Q: What does DFT-HSE06 give for a pair made of an Ag atom occupying a Zn lattice site and a Na atom occupying a Zn lattice site ($\mathrm{Ag_{Zn}}$–$\mathrm{Na_{Zn}}$) in sphalerite (zinc(II) sulfide) (ground-state configuration in each charge state) (remark: not checked against measurements)?
A: The minimum eigenvalue of the elastic dipole tensor P(q = -1), electron chemical potential at the VBM (positive for a defect that expands the host) is 5.1 eV, the second-largest principal value of the elastic dipole tensor P$_{ij}$ at q = -1 with the Fermi level at the valence band edge (positive sign for expansion) is 10.4 eV and the largest elastic dipole eigenvalue at charge -1, Fermi energy at the valence-band maximum (positive if the lattice expands) is 10.6 eV.

Q: What does DFT-r2SCAN give for a pair made of a Ta atom occupying a Zr lattice site and an Y atom occupying a Zr lattice site ($\mathrm{Ta_{Zr}}$–$\mathrm{Y_{Zr}}$) in monoclinic zirconium oxide (ground-state configuration in each charge state) (remark: not checked against measurements)?
A: The lowest principal value of the force dipole tensor at defect charge q = 0 (positive when it dilates the crystal) is 0.2 eV, the P$_2$ (q = 0), elastic dipole tensor eigenvalue with P$_1$ ≤ P$_2$ ≤ P$_3$ (positive for expansion) is 2.3 eV and the largest eigenvalue of the defect force-dipole tensor at charge 0 (positive when the defect expands the lattice) is 5.1 eV.

Task: estimate the HSEsol result for a pair made of a P atom occupying a Si lattice site and a Si vacancy ($\mathrm{P_{Si}}$–$\mathrm{V_{Si}}$) in zinc blende Si$_{0.5}$Ge$_{0.5}$ (atomically ordered alloy, global-minimum geometry for each charge state q) (remark: the spin is unsure; not checked against measurements).
Answer: lowest principal value of the force dipole tensor at defect charge q = 0 (positive when it dilates the crystal) -20.9 eV, P$_2$ (q = 0), elastic dipole tensor eigenvalue with P$_1$ ≤ P$_2$ ≤ P$_3$ (positive for expansion) -9.0 eV and largest eigenvalue of the defect force-dipole tensor at charge 0 (positive when the defect expands the lattice) -2.3 eV

Q: What does DFT-HSE06 give for a pair made of a C atom occupying an O lattice site and a Zn atom occupying a Ga lattice site ($\mathrm{C_{O}}$–$\mathrm{Zn_{Ga}}$) in monoclinic gallia (ground-state configuration in each charge state) (remark: the pair may not be bound; not checked against measurements)?
A: The minimum eigenvalue of the elastic dipole tensor P(q = -1), electron chemical potential at the VBM (positive for a defect that expands the host) is -2.0 eV, the second-largest principal value of the elastic dipole tensor P$_{ij}$ at q = -1 with the Fermi level at the valence band edge (positive sign for expansion) is 14.6 eV and the largest elastic dipole eigenvalue at charge -1, Fermi energy at the valence-band maximum (positive if the lattice expands) is 15.2 eV.

Q: What does DFT-HSE06 give for a Bi atom occupying a Si lattice site ($\mathrm{Bi_{Si}}$) in sinoite (disilicon dinitride oxide) (ground-state configuration in each charge state) (remark: a doubtful state; not checked against measurements)?
A: The minimum eigenvalue of the elastic dipole tensor P(q = -1), electron chemical potential at the VBM (positive for a defect that expands the host) is 4.7 eV, the second-largest principal value of the elastic dipole tensor P$_{ij}$ at q = -1 with the Fermi level at the valence band edge (positive sign for expansion) is 16.8 eV and the largest elastic dipole eigenvalue at charge -1, Fermi energy at the valence-band maximum (positive if the lattice expands) is 30.4 eV.

Task: estimate the DFT-r2SCAN result for a pair made of a Mg atom occupying a Ca lattice site and a Ca vacancy ($\mathrm{Mg_{Ca}}$–$\mathrm{V_{Ca}}$) in cubic calcium difluoride (space group Fm$\bar{3}$m, No. 225) (lowest-energy structure on the migration pathway) (remark: not checked against measurements).
Answer: minimum eigenvalue of the elastic dipole tensor P(q = -2), electron chemical potential at the VBM (positive for a defect that expands the host) 3.0 eV, second-largest principal value of the elastic dipole tensor P$_{ij}$ at q = -2 with the Fermi level at the valence band edge (positive sign for expansion) 4.7 eV and largest elastic dipole eigenvalue at charge -2, Fermi energy at the valence-band maximum (positive if the lattice expands) 6.9 eV

Q: What does DD-r²SCAN give for a pair made of a Hf atom occupying a La lattice site and an Y atom occupying a La lattice site ($\mathrm{Hf_{La}}$–$\mathrm{Y_{La}}$) in hexagonal lanthanum(III) oxide (space group P$\bar{3}$m1, No. 164) (ground-state configuration in each charge state) (remark: the supercell may bias an open shell's anisotropy; not checked against measurements)?
A: The lowest principal value of the force dipole tensor at defect charge q = 0 (positive when it dilates the crystal) is -13.3 eV, the P$_2$ (q = 0), elastic dipole tensor eigenvalue with P$_1$ ≤ P$_2$ ≤ P$_3$ (positive for expansion) is -8.4 eV and the largest eigenvalue of the defect force-dipole tensor at charge 0 (positive when the defect expands the lattice) is -0.8 eV.

Task: estimate the DFT-r2SCAN result for a Mg atom occupying a B lattice site ($\mathrm{Mg_{B}}$) in cubic boron nitride (ground-state configuration in each charge state) (remark: not checked against measurements).
Answer: minimum eigenvalue of the elastic dipole tensor P(q = +1), electron chemical potential at the VBM (positive for a defect that expands the host) 22.8 eV, second-largest principal value of the elastic dipole tensor P$_{ij}$ at q = +1 with the Fermi level at the valence band edge (positive sign for expansion) 23.1 eV and largest elastic dipole eigenvalue at charge +1, Fermi energy at the valence-band maximum (positive if the lattice expands) 27.7 eV

Task: estimate the DFT-r2SCAN result for a pair made of a Sc atom occupying a Hf lattice site and a Sc atom occupying a Hf lattice site ($\mathrm{Sc_{Hf}}$–$\mathrm{Sc_{Hf}}$) in o-hafnium dioxide (space group Pca2$_1$, No. 29) (ground-state configuration in each charge state) (remark: the pair may not be bound; not checked against measurements).
Answer: minimum eigenvalue of the elastic dipole tensor P(q = -2), electron chemical potential at the VBM (positive for a defect that expands the host) -0.8 eV, second-largest principal value of the elastic dipole tensor P$_{ij}$ at q = -2 with the Fermi level at the valence band edge (positive sign for expansion) 5.4 eV and largest elastic dipole eigenvalue at charge -2, Fermi energy at the valence-band maximum (positive if the lattice expands) 6.0 eV

Task: estimate the DFT-HSE06 result for Ni on B's site in cubic BAs (space group F-43m) (in its lowest form at each charge) (remark: not checked against measurements).
Answer: minimum eigenvalue of the elastic dipole tensor P(q = -2), electron chemical potential at the VBM (positive for a defect that expands the host) 5.4 eV, second-largest principal value of the elastic dipole tensor P$_{ij}$ at q = -2 with the Fermi level at the valence band edge (positive sign for expansion) 12.0 eV and largest elastic dipole eigenvalue at charge -2, Fermi energy at the valence-band maximum (positive if the lattice expands) 12.0 eV

Q: What does DD-r²SCAN give for a pair made of a C atom occupying an O lattice site and a La atom occupying a Hf lattice site ($\mathrm{C_{O}}$–$\mathrm{La_{Hf}}$) in ordered Hf$_{0.5}$Zr$_{0.5}$O$_2$ (space group Pc, No. 7) (atomically ordered alloy, global-minimum geometry for each charge state q) (remark: not checked against measurements)?
A: The minimum eigenvalue of the elastic dipole tensor P(q = +1), electron chemical potential at the VBM (positive for a defect that expands the host) is 11.5 eV, the second-largest principal value of the elastic dipole tensor P$_{ij}$ at q = +1 with the Fermi level at the valence band edge (positive sign for expansion) is 20.0 eV and the largest elastic dipole eigenvalue at charge +1, Fermi energy at the valence-band maximum (positive if the lattice expands) is 38.3 eV.

Q: What does DFT-r2SCAN give for a pair made of a substitutional Sb impurity and H in an interstitial position ($\mathrm{Sb_{Ge}}$–$\mathrm{H_{i}}$) in diamond-cubic germanium (ground-state configuration in each charge state)?
A: The lowest principal value of the force dipole tensor at defect charge q = 0 (positive when it dilates the crystal) is 6.1 eV, the P$_2$ (q = 0), elastic dipole tensor eigenvalue with P$_1$ ≤ P$_2$ ≤ P$_3$ (positive for expansion) is 6.1 eV and the largest eigenvalue of the defect force-dipole tensor at charge 0 (positive when the defect expands the lattice) is 9.1 eV.